With r2SCAN meta-GGA, we obtain for Na2LiVS2Se2 (P2) a mean electronic dielectric constant ε_∞ of 2.682 and a long-wavelength refractive index n_∞ averaged over polarisation directions of 1.638. Calculations on magnesium telluride (P4_2/mnm) (at p = 1 GPa) with DFT (PBEsol) yield a mean electronic dielectric constant ε_∞ of 5.380, a long-wavelength refractive index n_∞ averaged over polarisation directions of 2.320 and an optical birefringence (extraordinary minus ordinary) of 0.001.